DFT results

## CaMgCd₂Cl₈ (P2/m), +2.25% shear strain between [010] and [100]
PBE+D3(BJ) results
effective mass of electrons: 0.47 mₑ

## Zn2In2O5 (P63/mmc)
revPBE results
effective mass of electrons: 0.15 mₑ

## rutile-type CaBr₂, +1% uniaxial strain along [110]
GGA-PBEsol results
effective mass of electrons: 0.77 mₑ

## ordered Zr₀.₅Ti₀.₅O₂ (P2/c), +2% biaxial strain in the (010) plane, other dimensions held
GGA-PBE results
effective mass of electrons: 0.79 mₑ

## Ta₃VO₁₀ (Pm), +3.6% biaxial strain in the (001) plane, other dimensions held
vdW-DF-cx results
remark: doubtful
effective mass of electrons: 3.56 mₑ

## cubic BaTiO3 (Pm-3m), -4.5% biaxial strain in the (110) plane, other dimensions held
GGA-PBEsol results
effective mass of electrons: 0.50 mₑ
experimental value: unstrained BaTiO3 (P4mm): electron mass = 6.5 m_e

## Ga₂AlN₃ (Cm)
GGA-PBEsol results
effective mass of electrons: 0.22 mₑ

## LaLuSc2O6 (P-3m1)
r²SCAN results
effective mass of electrons: 0.94 mₑ

## NaCu₇O₄ (C2/m), +4.5% shear strain between [010] and [001]
GGA-PBE results
effective mass of electrons: 1.45 mₑ

## orthorhombic BeSiN2 (Pna21)
GGA-PBEsol results
effective mass of electrons: 0.47 mₑ

## HfTi₂SiO₈ (Pm), -1.5% uniaxial strain along [010]
r²SCAN results
effective mass of electrons: 1.17 mₑ

## LuAlO₃ (C2/m)
GGA-PBE results
effective mass of electrons: 0.38 mₑ

## LiMgBO3 (C2/c)
GGA-PBEsol results
effective mass of electrons: 0.53 mₑ

## Al3InN4 (I4/mmm)
GGA-PBEsol results
remark: doubtful
effective mass of electrons: 0.33 mₑ

## Al₂TaNbS₈ (C2), +3% biaxial strain in the (001) plane
revPBE results
effective mass of electrons: 0.75 mₑ

## YAl₃N₄ (C2/m), on the lattice of YSc3N4
GGA-PBE results
effective mass of electrons: 0.19 mₑ